Simulation summary

[r²SCAN+rVV10] β-Si3N4(0001) with NH2 and NH coverages of 6.0 and 6.0 nm⁻², etch step (*N)2(*NH)Hf(NH2) + HF(g) → (*N)2(*NH)HfF + NH3(g) (HF replacing NH2; Hf in place of the reacting Si atom; the site also has a dative bond to *NH), simulation cell of 1.50 nm²: Δμ per cell along the outward normal (final minus initial surface, any gaseous product removed) = -0.22 e Å
[HSE06] α-Al2O3 (space group R-3c), Cl on O's site next to Zr on Al's site, charge 0, spin 1, about C1 symmetry, nucleus: O with 3 Al at 1.78 to 1.92 Å and 1 Zr at 2.11 Å, 2.11 Å from the atom with the most spin (remark: the ground state is unsure): oxygen-17 hyperfine interaction tensor eigenvalue closest to zero = -2.60 MHz, intermediate-magnitude principal value of the ¹⁷O hyperfine tensor = 3.82 MHz, largest-magnitude principal value of the ¹⁷O hyperfine tensor = -4.88 MHz, core spin-polarisation contribution to A_iso(¹⁷O) = 2.56 MHz
[transition-state theory on HSE06-D3(BJ)//r²SCAN+rVV10] hydroxylated monoclinic ZrO2 (-111) with a bridging OH density of 4.5 nm⁻², reaction O-Ti(OiPr)3* + H2O → O-Ti(OH)(OiPr)2* + iPrOH (co-reactant's ligand exchange; following O-H* + Ti(OiPr)4 → O-Ti(OiPr)3* + iPrOH; the grafted Ti is bonded to two O of the surface), in-plane supercell area of 1.33 nm² (remark: r2SCAN+rVV10 missed its lab check on barriers; the products lie above the transition state): lg(k/s⁻¹) for passage over the barrier from the adsorbed state at 300 °C = 5.1, lg(k/s⁻¹) for passage over the barrier from the adsorbed state at 400 °C = 6.1
[LC-ωPBE-D3(BJ)/SMD//B3LYP-D4 with no outer waters] aqueous conversion of [Ba(HO2)(H2O)8]⁺ (capped square antiprismatic, singlet, ligand bound by 1 OH, protonated at coordinated O) to [Ba(HO2)(H2O)8]⁺ (capped square antiprismatic, singlet, ligand bound by 1 O, protonated at O), ligand, in any protonation state: peroxide (remark: not checked against measurements): ΔG° at 25 °C = 4.7 kJ/mol
[rev-vdW-DF2] bare Mo(110), band of the O-C stretch of CH bonded to two C and O (mixed with the C-C stretch of CH3 bonded to C; one mode per cell) at the reacting site after the step AlMe2(OiPr) → AlMe(OiPr)* + Me*, 1.1 nm² cell (remark: the product may have lower forms): average length of the stretching bonds = 1.471 angstrom
[LAK on r²SCAN geometries] Cl-doped cubic SrTiO3 (Pm-3m) with 4.17% of the O sites substituted (2.1×10²¹ cm⁻³), periodic dopants in the neutral charge state, lattice vectors of the r2SCAN-relaxed undoped host, spin-orbit effects omitted (remark: the same calculation in HSE06 missed its lab check; forms that distort the whole host were lower): electron optical effective mass = 0.806 m0, bare plasma energy = 1.89 eV
[r²SCAN] GaN, pair made of an interstitial beryllium atom and beryllium at the gallium position, charge +1, Cs symmetry, local vibrational mode: the 2nd highest of 10: mode kinetic energy fraction on the defect Be with the longer nearest-neighbor Be–N distance = 0.41, mode kinetic energy fraction on N at 1.68 Å from the defect's Be = 0.35, fractional contribution to the mode's kinetic energy from the defect beryllium atom whose nearest nitrogen neighbour is closer = 0.04, mode kinetic energy fraction on N at 1.59 Å from the defect's Be = 0.03, displacement angle θ from the c axis (defect Be with the longer nearest-N distance) = 42 degrees
[r²SCAN+rVV10] α-cristobalite SiO2(101) with a single-silanol density of 4.9 nm⁻², band of the Hf-O stretch of OH bonded to Hf (mixed with the motion of the slab's own bonds; the highest in wavenumber of 3 such; one mode per cell) at the reacting site before the step Hf-O-H* + SiCl4 → Hf-O-SiCl3* + HCl (earlier: HfCl4 binds at O-H and loses Cl as HCl, then H2O replaces the grafted group's Cl with OH, releasing HCl (three times)), in-plane cell area of 1.6 nm² (remark: less sure, as it couples to atoms that were held): weight of the assigned motion in the band = 75 %